Calculated properties

[HSE06] Si, zinc on a lattice site adjacent to germanium on a lattice site (ZnSi–GeSi), charge -1, spin 1/2, about Cs symmetry, nucleus: Zn with 3 Si at 2.35 Å and 1 Ge at 2.55 Å, part of the defect, 2.55 Å from the atom with the most spin (remark: sensitive to the k-mesh): quadrupole coupling constant of ⁶⁷Zn = 39.2 MHz, ηQ = 0.02, ∫(ρ↑ − ρ↓) dV over the atom's Voronoi cell = 0.125 electrons, Ns↑ − Ns↓ in the atom's PAW sphere = -0.001 electrons, site-projected net spin of p character (PAW sphere) = 0.053 electrons, d contribution to the site's PAW-sphere spin magnetisation = 0.010 electrons
[HSE06] ZnO, carbon-for-oxygen substitution (CO), charge -1, spin 1/2, about C1 symmetry, nucleus: Zn with 1 C at 1.95 Å and 3 O at 1.98 to 2.04 Å, 1.95 Å from the atom with the most spin: quadrupole coupling constant of ⁶⁷Zn = -21.8 MHz, ηQ = 0.27, ∫(ρ↑ − ρ↓) dV over the atom's Voronoi cell = 0.044 electrons, Ns↑ − Ns↓ in the atom's PAW sphere = 0.007 electrons, site-projected net spin of p character (PAW sphere) = 0.012 electrons, d contribution to the site's PAW-sphere spin magnetisation = 0.020 electrons
[DD-PBE0 on HSE06 geometries] InGaZnO4 (P2/m), Pt on Ga's site, Ga and Zn ordered in rows, charge 0, spin 1/2, about Cs symmetry, nucleus: Zn with 4 O at 1.98 to 2.01 Å, 3.11 Å from the atom with the most spin, mean of 2 alike: quadrupole coupling constant of ⁶⁷Zn = 6.25 MHz, ∫(ρ↑ − ρ↓) dV over the atom's Voronoi cell = 0.012 electrons